Crystal	Symmetry	System	Theory	Remark	Result
Zr2Ni3Sn2(11-20) surface	R3m, No. 160	10.9 Å thick layer	r2SCAN	-	work function 4.12 eV
KGaH2(001) surface	Cmcm, No. 63	18.0 Å thick layer	WC	-	valence band maximum below the vacuum level 2.70 eV
Cs2CaF4	I4/mmm, No. 139	-	r2SCAN	-	lattice constant a 4.489 Å; lattice constant c 14.87 Å
SrCuInSe3	Cmcm, No. 63	-	PET-OMat-S (machine-learned potential)	-	enthalpy of formation -0.88 eV atom⁻¹
SrZn2GeSi(100) surface	I4mm, No. 107	8.7 Å thick layer	N12	-	theoretical band gap 0.00 eV
Au7Ag2In2	C2/m	(110) surface, 18.6 Å film	r2SCAN	-	surface energy 0.88 J m⁻²
chalcopyrite magnesium silicon phosphide	I-42d, No. 122	Ir atom occupying a Mg lattice site, 1 in every 10 substituted	HSE06	-	theoretical E_LUMO − E_HOMO 0.497 eV; total spin moment per cell 1 Bohr magnetons; largest single-site spin moment (m_max) 0.461 Bohr magnetons
Zr3VS8	R-3m, No. 166	ultrathin sheet, number of layers: 2	PBEsol	-	work function 5.94 eV
Al2In2PAsSb2	Amm2, No. 38	-	HSE06	-	V/N 27.9 Å³/atom
Pb6Se5Te	C2/m	-	PBEsol	-	incompressibility 52 GPa
Ca3RhCu	P21/m	-	MS-PBEl	-	electronic DOS in a window of about ±0.4 eV centered on the Fermi energy 0.427 states/eV per atom
Cs2Pt3S4	Fmmm, No. 69	Sb atom occupying a S lattice site, 1 in every 16 substituted	PBEsol	-	theoretical largest energy gap near the Fermi level 1.207 eV; theoretical E_LUMO − E_HOMO 0.050 eV
Sc4InS2	Cmcm, No. 63	neutral vacant In site, 28-atom host supercell	AM05	-	electronic DOS in a window of about ±0.4 eV centered on the Fermi energy 0.719 states/eV per atom
plutonium triiodide (PuI3)	Cmcm, No. 63	ultrathin sheet, 1-layer	rVV10	-	mean nearest-neighbor separation 3.200 Å; thickness between the outermost atoms 4.992 Å; lattice constant a 4.243 Å; b-axis lattice constant 10.04 Å
ScRhAu2	P4/mmm, No. 123	-	r²SCAN+SOC	-	electronic DOS in a window of about ±0.4 eV centered on the Fermi energy 0.170 states/eV per atom
AgInSTe	Cc, No. 9	-	HSE12	-	theoretical band gap 1.45 eV
Ta5CN4	P-6m2	-	r2SCAN	-	lattice constant a 2.957 Å; lattice constant c 14.39 Å
platinum disulfide (PtS2)	-	ultrathin sheet	vdW-DF-C09	-	EA 4.56 eV
W8Mo(110) surface	I4/mmm, No. 139	13.4 Å thick layer	r2SCAN	-	work function 4.87 eV
MgZr2Al	P4/mmm, No. 123	neutral vacant Al site, 36-atom host supercell	HSE12s	-	electronic DOS in a window of about ±0.4 eV centered on the Fermi energy 0.735 states/eV per atom
In6GaAs2Sb5	R3m, No. 160	-	r2SCAN	-	lattice constant a 4.513 Å; lattice constant c 77.34 Å
SnSi6	Cm, No. 8	neutral vacant Sn site (site 1 of 2), 42-atom host supercell	HISS	doubtful: the moment doesn't fit the electron count, so bands are partly filled on this k-mesh	theoretical E_LUMO − E_HOMO 0.000 eV; total spin moment per cell 1 Bohr magnetons; largest single-site spin moment (m_max) 0.249 Bohr magnetons
SnZnCrSe4	Imma, No. 74	Au atom occupying a Sn lattice site, 1 in every 4 substituted	HSE06	-	electronic DOS in a window of about ±0.4 eV centered on the Fermi energy 0.174 states/eV per atom; DOS spin polarization near E_F 36.34 %; total spin moment per cell 10.99 Bohr magnetons; largest single-site spin moment (m_max) 3.114 Bohr magnetons
Hf3AuCu2Zn3	P-62m, No. 189	-	MACE-MPA-0 (machine-learned potential)	doubtful: it relaxed to a cell whose proportions differ from the given one's by over 8%; without LO-TO splitting	ω_max(Γ) 198 1/cm
Co2Pd2Ni5	C2/m, No. 12	-	PBEsol	-	v_L (polycrystal) 5.914 km/s; transverse acoustic velocity v_T in polycrystalline form 3.126 km/s; Θ_D (elastic) 461.9 K
Rh3Pt	Pm-3m	neutral Rh vacancy, 32-atom cell	PBEsol	-	electronic DOS in a window of about ±0.4 eV centered on the Fermi energy 1.480 states/eV per atom
Ca4NiS6	R-3c	-	LDA	doubtful: it includes the strain energy of another functional's geometry	enthalpy of formation -1.76 eV atom⁻¹
IrPt4Pd3	C2/m, No. 12	-	r2SCAN	-	electronic DOS in a window of about ±0.4 eV centered on the Fermi energy 1.390 states/eV per atom
La2Pd3InSi4	P-4m2, No. 115	neutral In antisite on the Si site (site 2 of 3), supercell size: 30 atoms, reference: pure elements	PET-OMat-S (machine-learned potential)	-	formation energy 0.87 eV
W2Rh9Zn	P4/mmm, No. 123	Pd atom occupying a Rh lattice site (site 4 of 4), 11.1% Pd doping	PBEsol	-	electronic DOS in a window of about ±0.4 eV centered on the Fermi energy 0.765 states/eV per atom
NbV5(10-10) surface	P-3m1, No. 164	14.8 Å thick layer	r2SCAN	-	work function 3.87 eV
ordered InAs0.2Sb0.8(100) surface	I-4, No. 82	5.1 Å thick layer	HSE06	-	EA 4.12 eV